First-principles data

Compound & Symmetry & System & Functional & Remark & Frequency of resonant phonon scattering [THz] \\
\hline
4H-carborundum & No. 186 & Fe substituting for C, polytype 4H, C k-site, charge state +2, 2 unpaired e⁻, Fe relaxed off-site & HSE06 (partly with r2SCAN force constants) + T-matrix & not checked against measurements; the defect's scattering is probably a little low; a weak resonance can come from the cell's size; leaves out scattering by the defect's spin or reorientation; from a small supercell, whose images affect the defect strongly & 3.7 \\
elemental silicon & - & Li at a substitutional site, -1 charge state with 2 unpaired e⁻ & r2SCAN + T-matrix & not checked against measurements; leaves out scattering by the defect's spin or reorientation; rough, as its electronic state depends on the k-points; rough, as an atom is too loosely held to be harmonic & 1.2 \\
wurtzite AlN & P63mc & interstitial P, charge -1 & r2SCAN + T-matrix & not checked against measurements; the defect's scattering is probably a little low; a weak resonance can come from the cell's size & 2.7 \\
cubic diamond (carbon) & - & Au at a substitutional site, -1 charge state with 2 unpaired e⁻ & PBEsol (partly with r2SCAN force constants) + T-matrix & not checked against measurements; leaves out scattering by the defect's spin or reorientation; rough, as its spin state depends on the k-points & 2.9 \\